Simulation summary

According to PBEsol, SnGeO4 (No. 65) (remark: doubtful) has a static dielectric constant of 14. At the HSE06@PBE level, beta-Ge3N4 (+2% (0001) biaxial strain) shows a calculated smallest direct gap of 3.084 eV. At the PBE level, Fe2Pt2Co3 (No. 139) shows a lattice constant a of 2.659 Å, a lattice constant c of 25.22 Å, a density of 12.64 g/cm³, a mean distance to the nearest neighbour of 2.558 Å, a shortest distance from Fe to its first shell of neighbours of 2.609 Å and a longest distance from Fe to its first shell of neighbours of 2.681 Å. At the PBE+D3(BJ) level, BaInBO3F2 (No. 190) shows an electron effective mass of 0.51 m_e. According to PET-OMat-S (machine-learned potential), TaHf5C4Si2 (No. 164) has a bulk modulus of 189 GPa. According to PBE0@PBE, SnSi5 (No. 44) has a calculated band gap of 1.4 eV. According to LDA (VWN), NbMo2TaS8 (No. 187) (P = 4 GPa) has a calculated band gap of 0.0 eV. At the r2SCAN level, Hg2H (No. 164) shows a volume of 18 Å³/atom. According to PBEsol, FeNi3B4 (No. 6) ([010]–[001] shear strain: +5.4%) has a magnetic moment of 0.1 μB/atom. At the PBE level, GeSi5N8 (Pm) (-1.2% biaxial strain in the (001) plane) shows an electron effective mass of 0.47 m_e. In the lab, InAs (sphalerite, F-43m) shows a band gap of 0.36 eV (at Γ). According to revPBE+D3(BJ), rock-salt InAs (No. 225) has a calculated band gap of 0.0 eV. At the PBEsol level, Co2NiCu2 (No. 156) (uniaxial [0001] strain of +0.75%) shows a volume of 11 Å³/atom. According to LDA (VWN), Pt3NiGe2Si2 (No. 6) has a density of states within about 0.2 eV of the Fermi level of 0.273 states/eV per atom. At the HSE06@PBE level, YZn3PAs2 (P-6m2) shows a calculated band gap of 1.4 eV. According to PBE, MoC2 (No. 139) has a density of states at the Fermi level of 0.590 states/eV per atom and a mean Fermi velocity of 5.385 10⁵ m/s. At the mBJ level, MgCdZn4O6 (Cm) (-2.4% uniaxial strain along [010]) shows an electron effective mass of 0.36 m_e.